DFT results

| Compound | System | Theory | Remark | Result |
|---|---|---|---|---|
| amorphous HfO₂ with 6.7 OH/nm² | reaction O-H* + HfCp(NMe2)3 → O-Hf(C5H5)(NMe2)2* + HNMe2 (HfCp(NMe2)3 = (cyclopentadienyl)tris(dimethylamido)hafnium), A = 1.19 nm² per cell | HSE06-D3(BJ)//r2SCAN+rVV10 | r2SCAN+rVV10 missed its lab check on barriers; a lower path may exist; includes a rearrangement of the surface; one patch of a glass that a learned potential made | barrier height measured from the adsorbed state 0.04 eV |
| the gas-phase dissociation GaMe(OEt) → Ga(OEt) + CH3 | - | r2SCAN-D4//ωB97X-D3(BJ) | not checked against measurements | ΔE_diss(0 K) 0.91 eV |
| CH₂C* → CH₂* + C* on Mo(111) | - | rev-vdW-DF2 | this method missed its lab check | forward barrier E_a,fwd, referenced to the adsorbed reactant 0.86 eV |
| corundum-type gallium oxide | N substituting for O (NO), -1 charge state, 1 × 10²⁰ defects per cm³, excluding scattering by free carriers, isotropic average | r2SCAN + T-matrix and Boltzmann transport | this method missed its lab check on dopants that give free carriers | lattice thermal conductivity κ_L at 300 K in the mass-only approximation for defect scattering 16.3 W m⁻¹ K⁻¹ |